[optB88-vdW] InAlGaP2As [C2] (remark: doubtful: it includes the strain energy of another functional's geometry): mixing energy relative to InAl2P2As and InGa2P2As in the Imm2 structure = 1.708 meV per atom